First-principles data

| formula | functional | remark | nearest surface Rh distance from adsorbate Al [angstrom] | shortest adsorbate-surface Al-Al bond length [angstrom] | nearest surface Rh distance from adsorbate I [angstrom] | length of the longest Al-I bond within the adsorbed species [angstrom] |
|---|---|---|---|---|---|---|
| AlI3 adsorbed on Al/Rh-terminated RhAl(110) | rev-vdW-DF2 | some starts fell apart, so it may be short-lived | 2.36 | 3.06 | 2.79 | 2.81 |